Calculated properties

surface-fluorinated (-111)-oriented monoclinic HfO2 (fluorine areal density 18.3 nm⁻²), surface Hf atom (bonded to 3 O and 4 F, and to N of the adsorbate; 2.2 Å below the adsorbate-free surface's top heavy atom) beside intact adsorbed benzotriazole, coverage 0.76 per nm²; r²SCAN on r²SCAN+rVV10 geometries (remark: the surface is metastable, as it has a lower form; a bond of the surface opens); ground-state QTAIM charge of Hf 2.69 e; q_Bader(Hf) with the core hole (hole charge included) 2.87 e